r2SCAN+rVV10 predicts that Pnma distrontium silicide (001) deposited on P21 AsS2(100) has a work of interfacial separation of 1.83 J/m², a minimum interfacial distance of 2.17 angstrom and an interfacial dipole energy of -2.18 eV.